Simulation summary

At the PBEsol+DMFT at 600 K, paramagnetic level, LiNiMnO4 (Imma) (double counting: following, bands: pbesol, kelvin: 600) shows a computed energy gap of the paramagnetic state from dynamical mean-field theory of 0.0 eV, a largest persistent on-site moment along one axis in the paramagnetic DMFT solution of 2.92 Bohr magnetons and a largest single-axis instantaneous local moment from dynamical mean-field theory of 3.12 Bohr magnetons.